First-principles data

a-HfO2 with an OH site density of 6.7 sites/nm², bis(tert-butylimido)bis(dimethylamido)molybdenum adsorbed, simulation cell cross-section 2.39 nm² | HSE06-D3(BJ)//r2SCAN+rVV10 (remark: not checked against measurements; one patch of a glass that a learned potential made) | molecular adsorption energy (negative if bound): -1.81 eV
Ru (0001), bare, reaction Ru(acac)3 → C15H20O6Ru* + H* (by C-H scission; Ru(acac)3 = tris(acetylacetonato)ruthenium) at a full inhibitor layer of bis(dimethylamino)dimethylsilane (bound by SiMe2(NMe2)2 → SiC6H17N2* + ½ H2; 1.9 per nm²), less one molecule per cell,, at a gas pressure of 10 Pa, in a 1.57 nm² simulation cell | transition-state theory on rev-vdW-DF2//r2SCAN+rVV10 (remark: not checked against measurements; from a constrained structure, not a true saddle; the top may be a constrained point on the way into the layer; with estimated vibrations) | log10 of the net rate per site in s⁻¹, ignoring competing reactions (150 °C): -2.7 | log10 of the net rate per site in s⁻¹, ignoring competing reactions (250 °C): -2.9 | log10 of the net rate per site in s⁻¹, ignoring competing reactions (350 °C): -3.0
a-SiO2 with an OH site density of 4.1 sites/nm², reaction O-[C6H15Si]* + Ru(EtCp)2 → O-Ru(EtCp)* + [C6H15Si]EtCp (Ru(EtCp)2 = bis(ethylcyclopentadienyl)ruthenium) at a full inhibitor layer of (tert-butyl)(dimethylamino)dimethylsilane (bound by SiMe2(tBu)(NMe2) + H* → SiC6H15* + C2H7N; 2.1 per nm²), less one molecule per cell,, simulation cell cross-section 1.45 nm² | optB88-vdW//r2SCAN+rVV10 (remark: not checked against measurements; from a constrained structure, not a true saddle; one patch of a glass that a learned potential made; the slab has a lower form) | transition-state energy (relative to the separated reactants): 3.81 eV | activation barrier (from the adsorbed state): 5.06 eV
pristine TiN(100), reaction LaCp3 → La(C5H5)2* + C5H5* (LaCp3 = tris(cyclopentadienyl)lanthanum) at a full inhibitor layer of butanethiol (bound by BuSH → C4H9S* + ½ H2; 5.6 per nm²), at a gas pressure of 10 Pa, in a 1.78 nm² simulation cell | transition-state theory on rev-vdW-DF2//r2SCAN+rVV10 (remark: not checked against measurements; a surface atom is drawn up, over an unknown barrier; from a constrained structure, not a true saddle; its electronic state is in doubt; the final products' energy is unknown; the inhibitors move aside, over an unknown barrier; the reference layer relaxed to a lower form; the top may be a constrained point on the way into the layer; with estimated vibrations) | log10 of the net rate per site in s⁻¹, ignoring competing reactions (150 °C): -101.2 | log10 of the net rate per site in s⁻¹, ignoring competing reactions (250 °C): -82.1 | log10 of the net rate per site in s⁻¹, ignoring competing reactions (350 °C): -69.0
Cu (100), bare, RuO4 adsorbed, at a gas pressure of 10 Pa, in a 1.01 nm² simulation cell | transition-state theory on rev-vdW-DF2//r2SCAN+rVV10 (remark: this method missed its lab check on desorption) | log10 of the equilibrium fractional coverage by the intact molecule, ignoring reactions (250 °C): 0.0
bare W(110), tris(methylcyclopentadienyl)yttrium adsorbed on a full inhibitor layer of aniline (bound by aniline → C6H6N* + ½ H2; 2.7 per nm²), less one molecule per cell,, 1.48 nm² cell, gas at 10 Pa | transition-state theory on r2SCAN+rVV10 (remark: not checked against measurements; with estimated vibrations) | log10 of the equilibrium fractional coverage by the intact molecule, ignoring reactions (250 °C): 0.0
amorphous Si3N4 surface with 4.3 NH2 nm⁻² and 4.3 NH nm⁻², H2O adsorbed on a full inhibitor layer of butanoic acid (bound by nPrCOOH + NH2* → C4H7O2* + NH3; 4.3 per nm²), simulation cell cross-section 1.16 nm² | HSE06-D3(BJ)//r2SCAN+rVV10 (remark: r2SCAN+rVV10 missed its lab check on layers' densities and losses; one patch of a glass that a learned potential made; the slab has a lower form) | molecular adsorption energy (negative if bound): -0.65 eV